Calculated properties

1. MgIr2In(110) (Fm-3m), 4.5 Å thick film: optB88-vdW WF 3.65 eV